A native N interstitial complexed with a B-for-Ga substitution in Ga1 N1 (charge +1, Cs symmetry, local vibrational mode: the 4th highest of 8) was studied in r2SCAN (remark: may lie within the host's longitudinal optical band), where its fractional contribution of the defect's boron atom to the kinetic energy of the mode equals 0.36, its normalized kinetic energy distribution (KED) weight in the mode for a neighboring N atom 1.60 Å away from the defect's B equals 0.15, its normalized kinetic energy distribution (KED) weight in the mode for a neighboring N atom 1.61 Å away from the defect's B equals 0.14, its fractional contribution of the defect's nitrogen atom to the kinetic energy of the mode equals 0.04, its normalized kinetic energy distribution (KED) weight in the mode for a neighboring N atom 1.65 Å away from the defect's B equals 0.02 and its tilt of the defect B atom's oscillation direction away from the c-axis equals 11 °.
Within r2SCAN, a native C interstitial complexed with a Mg-for-Si substitution in 4H-SiC (4H polytype, charge +1, Cs symmetry, local vibrational mode: the 6th highest of 8, mostly of atoms other than the defect's C and Mg, in a phonon gap) is found to have a fractional contribution to the mode kinetic energy from one C neighbor 1.52 Å from the defect's C of 0.66 and a fraction of the mode's kinetic energy on a nearby Si atom of 0.16.